Simulation summary

Calculations on a surface Ru atom (bonded to H and 9 Ru, and to Si of the adsorbate; 1.2 Å below the adsorbate-free surface's top heavy atom) beside intact adsorbed SiH2 on O(2×2)/Ru(0001) surface with hcp-site O at 1/4 ML coverage (surface coverage 0.99 nm⁻²) with r2SCAN ΔSCF on r2SCAN+rVV10 geometries (remark: its lab check passed, but had no case like this; a bond of the surface opens) yield a Ru 3d5/2 BE (vs. EF, one-point calibration to experiment) of 279.72 eV, a Ru 3d5/2 core-level shift with respect to the substrate line of -0.27 eV, an initial-state contribution to the Ru 3d5/2 core-level shift relative to the substrate peak of -0.34 eV and a ΔBE_final(Ru 3d5/2) vs. substrate peak of 0.07 eV.